Computed values

Q: What does r2SCAN+rVV10 give for an interstitial O defect at the 180° domain wall lying on (100) in the polar Pca21 phase of Hf0.5Zr0.5O2 (reversed tetragonal distortion with in-register polar layers, layered cation order alternating along c, q = -2, site (0, 0, 0.5) of the nonpolar parent cell, 51 Å² of wall per defect, wall motion via oxygen crossing the cation plane) (remark: not checked against measurements)?
A: The clean-wall barrier for an equal wall area is 0.112 eV.

Q: What does harmonic transition-state theory on optB88-vdW//rev-vdW-DF2 give for the reaction cyclo[CCHCHCHCH]* → CHCHCHCHC* on Al/Cu-terminated θ-CuAl2(101) (remark: the same calculation in rev-vdW-DF2 missed its lab check on barriers)?
A: The log₁₀ of the forward rate constant k_f (s⁻¹) at 200 °C is -4.3, the log₁₀ of the forward rate constant k_f (s⁻¹) at 300 °C is -1.3, the log₁₀ of the forward rate constant k_f (s⁻¹) at 400 °C is 0.9 and the log10(k_−1/s⁻¹), reverse step, T = 300 °C is 3.7.

Q: What does r2SCAN meta-GGA give for O1 Zn1 (P6_3mc, #186) (hexagonal wurtzite, hydrostatic expansion) (remark: on a coarse k-mesh that may miss the band edges)?
A: The energy gap E_g at the strain of maximum r2SCAN stress is 0.73 eV.

Task: estimate the transition-state theory on RPBE with PBEsol's prefactor result for V/Rh(110) (single adatom) (remark: the same calculation in r2SCAN+rVV10 missed its lab check on barriers; the adatom is metastable, as it's lower once it enters or rearranges the surface; functionals disagree on its spin; only a scale, as the barrier is under 3 kT).
Answer: single-path hopping rate in the most favorable direction at 250 °C 1.1e+11 s⁻¹ and single-path hopping rate in the most favorable direction at 400 °C 2e+11 s⁻¹

Q: What does HISS give for interstitial O near the interface of Al2O3 on GaN(0001) (0.0 Å into the GaN from interface 2, the N face, (000-1), of GaN against Al2O3, bonded to 3 Ga at charge +2, bonded to 3 Al at charge -2) (remark: one site in one model; includes a wider rearrangement of the stack; the defect moves or rebonds away from this site; its depth differs with its charge; the same calculation in HSE06 missed its lab check)?
A: The effective correlation energy U for defect charge q = +1 is -0.73 eV.

Task: estimate the HSE06 hybrid DFT result for Bi on Hf's site in monoclinic HfO2 (P21/c) (charge 0, spin 1/2, about C1 symmetry, nucleus: Bi with 7 O at 2.12 to 2.41 Å, part of the defect and with the most spin) (remark: this charge is never the stable one; the isotropic part lacks core polarization).
Answer: smallest-magnitude principal value of the ²⁰⁹Bi hyperfine tensor 30179 MHz, intermediate-magnitude principal value of the ²⁰⁹Bi hyperfine tensor 30201 MHz and ²⁰⁹Bi hyperfine tensor eigenvalue largest in magnitude 30270 MHz

Task: estimate the DD-r2SCAN result for the F–Y complex (F_O–Y_Zr) in monoclinic ZrO2 (P2_1/c, #14) (most stable configuration of each charge state) (remark: not checked against measurements).
Answer: E(0/+) - E_VBM 0.70 eV, pressure coefficient of the energy separation from the VBM up to the (+1/0) level 4 meV/GPa and pressure coefficient of the (+1/0) transition level relative to the conduction band, as depth below the CBM -2 meV/GPa

Q: What does RPBE at r2SCAN's lattice give for N on O's site next to Si on La's site in hexagonal La2O3 (P-3m1) (charge -2, at a 6-fold site of O, C1 but nearly Cs symmetry)?
A: The mean Si–O distance (defect Si to 2 O neighbours) is 1.780 Å and the d(N–Si) at the defect is 1.822 Å.

Task: estimate the r2SCAN+rVV10 result for SiH2Cl2 on clean 4H-SiC(11-20) (molecular adsorption, coverage 0.93 nm⁻²) (remark: this method missed its lab check; at best metastable, as a reacted form is lower in r2SCAN+rVV10).
Answer: adsorption energy (negative if bound) -0.75 eV

Task: estimate the collision-limit rate theory on PW6B95-D3(BJ)//ωB97X-D3(BJ) result for the ligand redistribution WH2Cl3(g) + BH3(g) → WH3Cl2(g) + BH2Cl(g) (remark: not checked against measurements; no saddle was found, and the real rate may be far lower; a structure keeps a stray imaginary mode; strong spin-orbit coupling is left out).
Answer: log10 of an upper bound on the high-pressure-limit rate coefficient in cm³ molecule⁻¹ s⁻¹ at 100 °C -10.2, log10 of an upper bound on the high-pressure-limit rate coefficient in cm³ molecule⁻¹ s⁻¹ at 200 °C -9.9, log10 of an upper bound on the high-pressure-limit rate coefficient in cm³ molecule⁻¹ s⁻¹ at 300 °C -9.8 and log10 of an upper bound on the high-pressure-limit rate coefficient in cm³ molecule⁻¹ s⁻¹ at 400 °C -9.6

Q: What does RPBE at r2SCAN's lattice give for the In–Si complex (In_Ga–Si_Ga) in wurtzite GaN (charge +1, C1 symmetry, local vibrational mode: the 2nd highest of 7, mainly a stretch of N-Si)?
A: The harmonic frequency is 789 cm^-1.

Q: What does PBEsol on rescaled r2SCAN geometries give for decohesion at a (111) layer of indium atoms substituting for copper in Cu (Fm-3m, #225) (In areal density 6.03 nm⁻², i.e. 1 per 3 in-plane primitive cells, uncharged cell, interlayer spacing 2.06 Å at the cut) (remark: not checked against measurements)?
A: The change in rigid work of separation per In atom relative to the pure crystal is -0.90 eV, the critical stress σ_c for rigid cleavage, estimated at the r²SCAN peak-stress opening is 17.9 GPa and the peak traction change Δσ_max/σ_max,0 relative to the pure crystal (estimated at the r²SCAN peak opening) is -24.5 %.